First-principles data

As measured, La2O3 (C-form, Ia-3) has an optical gap of 5.6 eV (film, onset of strong absorption, UV absorption edge).
Q: What does G0W0@r²SCAN give for bixbyite La₂O₃ (start: r²SCAN)?
A: The minimum direct gap from r²SCAN-based G₀W₀ is 5.65 eV and the Eg,dir − Eg (G0W0 on r2SCAN) is 0.18 eV.

Q: What does G0W0@r²SCAN give for ordered In₀.₇₅Ga₀.₂₅S [No. 6] (start: r²SCAN)?
A: The minimum direct gap from r²SCAN-based G₀W₀ is 2.68 eV and the Eg,dir − Eg (G0W0 on r2SCAN) is 0.37 eV.

Task: estimate the G0W0@r²SCAN result for PtS₂ [No. 166] (start: r²SCAN).
Answer: minimum direct gap from r²SCAN-based G₀W₀ 1.85 eV and Eg,dir − Eg (G0W0 on r2SCAN) 0.36 eV

Q: What does G0W0@r²SCAN give for LiSiB₆ [No. 64] (start: r²SCAN)?
A: The minimum direct gap from r²SCAN-based G₀W₀ is 3.10 eV and the Eg,dir − Eg (G0W0 on r2SCAN) is 0.55 eV.

Q: What does G0W0@r²SCAN give for Cs₂NaZrTeI₅ [No. 79] (start: r²SCAN)?
A: The minimum direct gap from r²SCAN-based G₀W₀ is 3.09 eV and the Eg,dir − Eg (G0W0 on r2SCAN) is 0.02 eV.

Q: What does G0W0@r²SCAN give for SrZrSeS₂ [No. 62] (start: r²SCAN)?
A: The minimum direct gap from r²SCAN-based G₀W₀ is 2.00 eV and the Eg,dir − Eg (G0W0 on r2SCAN) is 0.00 eV.

Q: What does G0W0@r²SCAN give for CsSbS₂ [No. 15] (start: r²SCAN)?
A: The minimum direct gap from r²SCAN-based G₀W₀ is 3.09 eV and the Eg,dir − Eg (G0W0 on r2SCAN) is 0.00 eV.

Task: estimate the G0W0@r²SCAN result for HP3-SiS₂ (start: r²SCAN).
Answer: minimum direct gap from r²SCAN-based G₀W₀ 4.79 eV and Eg,dir − Eg (G0W0 on r2SCAN) 0.12 eV